We ran RPBE//rev-vdW-DF2 on the reaction AlClI2* → AlI2* + Cl* on Al/Co-terminated CoAl(110) precovered with 6.6 Cl per nm² (supercell area of 0.91 nm²) (remark: the layer rearranges into a higher form than its reference, and a lower one may exist; the program warned about an electronic state; no saddle was found on the path; the reactant is unbound in this method, so this means little) and found that its energy of the proposed path's top above the adsorbed reactant is 0.68 eV.
When SiI4* → SiI3* + I* on Si/Ti-terminated Ti5Si3(0001) is calculated with optB88-vdW//rev-vdW-DF2 (remark: the same calculation in rev-vdW-DF2 missed its lab check; the program warned about an electronic state; an earlier saddle may be higher; it probably has a faster way to split; no saddle, and the path may rise further), the energy of the proposed path's top above the adsorbed reactant is 0.00 eV and the energy of the proposed path's top relative to the gas-phase reactant is -2.38 eV.
When AlH(CH3)2* → AlH(CH3)* + CH3* on Cl-precovered, Al-terminated RuAl(100) (5.6 Cl/nm²) (supercell area of 1.07 nm²) is calculated with r2SCAN+rVV10//rev-vdW-DF2 (remark: the same calculation in rev-vdW-DF2 missed its lab check on clean surfaces' barriers; the barrier may be too high, as the path starts above the reactants' lowest state; the search may have missed a lower arrangement of the layer; no saddle was found on the path), the energy of the proposed path's top above the adsorbed reactant is 0.96 eV, the energy of the proposed path's top above the separately adsorbed products is 0.71 eV, the energy of the proposed path's top relative to the gas-phase reactant is -1.80 eV and the energy of the proposed path's top less that on the clean surface, both relative to the gas is -0.37 eV.
We ran RPBE//rev-vdW-DF2 on the reaction AlH2(acac)* → AlH2* + acac* on Al/Cu-terminated η2-CuAl(001) (axes b < c < a) (acac: acetylacetonate) (remark: no saddle was found on the path) and found that its energy of the proposed path's top above the adsorbed reactant is 0.88 eV and its energy of the proposed path's top relative to the gas-phase reactant is -0.22 eV.
When Al(CH3)3* → Al(CH3)2* + CH3* on Al3Ti(110) with Al termination and a N(CH3)2 precoverage of 3.6 per nm² (supercell area of 1.4 nm²) is calculated with rev-vdW-DF2 (remark: this method missed its lab check on clean surfaces' barriers; an adsorbed state may be short-lived; it may split as it lands; the layer rearranges into a higher form than its reference, and a lower one may exist; the barrier may be far too high, as the top wasn't joined to the reactant; no saddle, as the path falls straight to the products; further bonds break past the saddle), the energy of the proposed path's top above the adsorbed reactant is 1.00 eV.
When Mo(C6H6)2* dissociation into Mo(C6H6)* and C6H6* on H-precovered Mo(321) (10.8 H/nm²) (supercell area of 1.67 nm²) is calculated with r2SCAN+rVV10//rev-vdW-DF2 (remark: the same calculation in rev-vdW-DF2 missed its lab check on clean surfaces' barriers; an adsorbate's ring lies on the surface, and has nearly left its metal; no saddle, and the path may rise further), the energy of the proposed path's top above the adsorbed reactant is 0.36 eV.
We ran r2SCAN+rVV10//rev-vdW-DF2 on H2(ads) → 2 H(ads) on Rh(100) (remark: the same calculation in rev-vdW-DF2 missed its lab check; it probably has a faster way to split; no saddle was found on the path) and found that its energy of the proposed path's top above the adsorbed reactant is 0.03 eV and its energy of the proposed path's top relative to the gas-phase reactant is -0.05 eV.
When the reaction Mo((CH3)3CN)(N(CH3)2)* → Mo(N(CH3)2)* + (CH3)3CN* on Mo/Si-terminated tetragonal MoSi2(110) is calculated with RPBE//rev-vdW-DF2 (remark: no saddle, and the path may rise further), the energy of the proposed path's top above the adsorbed reactant is 1.25 eV.